DFT results

Ag5Y (C2/m)
functional: DFT (r2SCAN)
Debye temperature from elastic constants: 179.8 K

Se4Te2V2Zr (P3m1)
functional: r2SCAN+rVV10
enthalpy of formation: -0.88 eV atom⁻¹

Al5GaN5As (P1), +2.4% biaxial strain in the (001) plane
functional: r2SCAN+D3(BJ)-ATM
remark: doubtful
harmonic mean of the directional hole effective masses: 0.737 m₀

As6Hf2Mo (C222), using the Nb2MoAs6 cell parameters
functional: DFT-PBEsol
DOS near EF (about ±0.2 eV): 0.610 states/eV per atom